r2SCAN+U predicts that Ca2BiCrO6 in P21/m has an average Ca vibrational frequency ωav of 217 cm⁻¹, an average Bi vibrational frequency ωav of 166 cm⁻¹, an average Cr vibrational frequency ωav of 275 cm⁻¹ and an average O vibrational frequency ωav of 393 cm⁻¹.